Simulation summary

tetragonal Ag2MgSnS4 (P-42m), electrons by r²SCAN + spin-orbit coupling (remark: The undoped crystal's own electrons and holes change the coefficient by 10 μV/K or more up to 10¹⁸ per cm³ at 900 K, and the second set's often at heavier doping and lower temperature too. Those values hang on the gap, and on giving electrons and holes the same relaxation time. r2SCAN usually makes a gap too narrow. HSE06 gives these bands a gap of 1.58 eV) -> (PF/τ)_max (300 K, abs(S) ≥ 100 μV/K) 3.0 ×10¹⁰ W/(m K² s)
tetragonal ZrSnTe (P4/nmm) by PBEsol + spin-orbit coupling -> electrical resistivity at 300 K 36 μΩ cm